First-principles data

With HSE, we obtain for ErBi$_{2}$O$_{4}$Br (No. 123) an ε$_{inf}$ of 5.12, an index of refraction of 2.26, a refractive index anisotropy (Δn) of 0.151, a reflectance in the transparent region below the gap of 0.150 and an electronic polarizability α$_{e}$ of 19.0 Å³ per formula unit.
Calculations on As$_{2}$Se$_{2}$S (No. 160) with r²SCAN and r²SCAN+rVV10 (remark: has imaginary modes) yield an ε$_{inf}$ of 24.6, an index of refraction of 4.96, a refractive index anisotropy (Δn) of 1.923, a reflectance in the transparent region below the gap of 0.441, an electronic polarizability α$_{e}$ of 23.5 Å³ per formula unit and a highest infrared-active longitudinal optical mode frequency of 300 1/cm. In the lab, As2Se2S (amorphous) shows a refractive index of 2.7 (at 1550 nm).
Calculations on Nd2HgO4 (C2/m) with HSE yield an ε$_{inf}$ of 4.09, an index of refraction of 2.02, a refractive index anisotropy (Δn) of 0.140, a reflectance in the transparent region below the gap of 0.115 and an electronic polarizability α$_{e}$ of 14.2 Å³ per formula unit.
With r²SCAN and HSE06, we obtain for the silver palladium fluoride Ag$_{2}$PdF$_{5}$ (No. 71) an ε$_{inf}$ of 3.71, an ε$_{ion}$ of 4.93, an index of refraction of 1.93, a refractive index anisotropy (Δn) of 0.426, a reflectance in the transparent region below the gap of 0.100 and an electronic polarizability α$_{e}$ of 12.8 Å³ per formula unit.
With HSE, we obtain for the barium strontium tungsten oxide BaSrW$_{2}$O$_{8}$ (No. 119) an ε$_{inf}$ of 2.83, an index of refraction of 1.68, a refractive index anisotropy (Δn) of 0.087, a reflectance in the transparent region below the gap of 0.065 and an electronic polarizability α$_{e}$ of 19.7 Å³ per formula unit.
With HSE, we obtain for α-AgCuPO$_{4}$ an ε$_{inf}$ of 3.51, an index of refraction of 1.87, a refractive index anisotropy (Δn) of 0.100, a reflectance in the transparent region below the gap of 0.092 and an electronic polarizability α$_{e}$ of 8.90 Å³ per formula unit.
Calculations on the zinc beryllium sulfide Zn$_{3}$BeS$_{4}$ (No. 215) with HSE yield an ε$_{inf}$ of 5.10, an index of refraction of 2.26, a refractive index anisotropy (Δn) of 0.000, a reflectance in the transparent region below the gap of 0.149 and an electronic polarizability α$_{e}$ of 20.1 Å³ per formula unit.
Calculations on the copper magnesium scandium selenide Cu$_{3}$MgScSe$_{4}$ (No. 215) with HSE yield an ε$_{inf}$ of 5.97, an index of refraction of 2.44, a refractive index anisotropy (Δn) of 0.000, a reflectance in the transparent region below the gap of 0.176 and an electronic polarizability α$_{e}$ of 29.3 Å³ per formula unit.
Calculations on K$_{2}$NaBP$_{2}$ (No. 12) with r²SCAN and r²SCAN+rVV10 yield an ε$_{inf}$ of 4.13, an ε$_{ion}$ of 4.03, an index of refraction of 2.03, a refractive index anisotropy (Δn) of 0.296, a reflectance in the transparent region below the gap of 0.116 and an electronic polarizability α$_{e}$ of 19.4 Å³ per formula unit.
Calculations on Hg2CdS3 (Cmc21) with r²SCAN and r²SCAN+rVV10 yield an ε$_{inf}$ of 7.96, an ε$_{ion}$ of 7.39, an index of refraction of 2.82, a refractive index anisotropy (Δn) of 0.011, a reflectance in the transparent region below the gap of 0.227 and an electronic polarizability α$_{e}$ of 25.4 Å³ per formula unit.
With HSE, we obtain for Ag2Cr2SnS6 (C2/m) an ε$_{inf}$ of 6.36, an index of refraction of 2.52, a refractive index anisotropy (Δn) of 0.270, a reflectance in the transparent region below the gap of 0.187 and an electronic polarizability α$_{e}$ of 37.6 Å³ per formula unit.
With r²SCAN+U and HSE06, we obtain for SrNi2(PO4)2 (P-1) an ε$_{inf}$ of 3.02, an ε$_{ion}$ of 5.14, an index of refraction of 1.74, a refractive index anisotropy (Δn) of 0.056, a reflectance in the transparent region below the gap of 0.073 and an electronic polarizability α$_{e}$ of 14.4 Å³ per formula unit.
Calculations on Zn2FeRh3O8 (R-3m) with HSE yield an ε$_{inf}$ of 5.47, an index of refraction of 2.34, a refractive index anisotropy (Δn) of 0.070, a reflectance in the transparent region below the gap of 0.161 and an electronic polarizability α$_{e}$ of 21.9 Å³ per formula unit.
Calculations on MnFe(PO$_{4}$)$_{2}$ (No. 11) with r²SCAN+U and HSE06 yield an ε$_{inf}$ of 3.59, an ε$_{ion}$ of 6.16, an index of refraction of 1.90, a refractive index anisotropy (Δn) of 0.124, a reflectance in the transparent region below the gap of 0.096 and an electronic polarizability α$_{e}$ of 15.1 Å³ per formula unit.
Calculations on cotunnite-type SnCl2 (Pnma) with HSE yield an ε$_{inf}$ of 4.56, an index of refraction of 2.13, a refractive index anisotropy (Δn) of 0.191, a reflectance in the transparent region below the gap of 0.131 and an electronic polarizability α$_{e}$ of 10.2 Å³ per formula unit.
With HSE, we obtain for BaMg5As4 (P-3m1) an ε$_{inf}$ of 8.56, an index of refraction of 2.93, a refractive index anisotropy (Δn) of 0.112, a reflectance in the transparent region below the gap of 0.241 and an electronic polarizability α$_{e}$ of 41.0 Å³ per formula unit.
Calculations on Na2CdGe2S6 (Cc) with r²SCAN yield an ε$_{inf}$ of 4.38, an ε$_{ion}$ of 3.87, an index of refraction of 2.09, a refractive index anisotropy (Δn) of 0.120, a reflectance in the transparent region below the gap of 0.125 and an electronic polarizability α$_{e}$ of 33.9 Å³ per formula unit.
Calculations on Sr$_{3}$Co(CN)$_{3}$ (No. 176) with r²SCAN yield an ε$_{inf}$ of 5.50, an ε$_{ion}$ of 6.44, an index of refraction of 2.35, a refractive index anisotropy (Δn) of 0.209, a reflectance in the transparent region below the gap of 0.162 and an electronic polarizability α$_{e}$ of 25.2 Å³ per formula unit.
Calculations on BaSrSiS$_{4}$ (No. 11) with HSE yield an ε$_{inf}$ of 4.36, an index of refraction of 2.09, a refractive index anisotropy (Δn) of 0.030, a reflectance in the transparent region below the gap of 0.124 and an electronic polarizability α$_{e}$ of 22.5 Å³ per formula unit.
Calculations on YP$_{3}$O$_{9}$ (No. 9) with HSE yield an ε$_{inf}$ of 2.37, an index of refraction of 1.54, a refractive index anisotropy (Δn) of 0.023, a reflectance in the transparent region below the gap of 0.045 and an electronic polarizability α$_{e}$ of 14.3 Å³ per formula unit.
With r²SCAN, we obtain for BaCa2O3 (P-3m1) an ε$_{inf}$ of 3.77, an ε$_{ion}$ of 19.0, an index of refraction of 1.94, a refractive index anisotropy (Δn) of 0.000, a reflectance in the transparent region below the gap of 0.102 and an electronic polarizability α$_{e}$ of 11.0 Å³ per formula unit.
Calculations on CuC$_{4}$N$_{2}$H$_{4}$Cl$_{2}$ (No. 12) with HSE yield an ε$_{inf}$ of 3.41, an index of refraction of 1.85, a refractive index anisotropy (Δn) of 0.213, a reflectance in the transparent region below the gap of 0.088 and an electronic polarizability α$_{e}$ of 15.5 Å³ per formula unit.
Calculations on the calcium hafnium zirconium nitride Ca$_{3}$HfZr$_{2}$N$_{6}$ (No. 12) with r²SCAN yield an ε$_{inf}$ of 8.43, an ε$_{ion}$ of 63.1, an index of refraction of 2.90, a refractive index anisotropy (Δn) of 0.295, a reflectance in the transparent region below the gap of 0.238 and an electronic polarizability α$_{e}$ of 26.9 Å³ per formula unit.
Calculations on Mg2ScPN4 (Pmn21) with HSE yield an ε$_{inf}$ of 4.45, an index of refraction of 2.11, a refractive index anisotropy (Δn) of 0.082, a reflectance in the transparent region below the gap of 0.127 and an electronic polarizability α$_{e}$ of 12.0 Å³ per formula unit.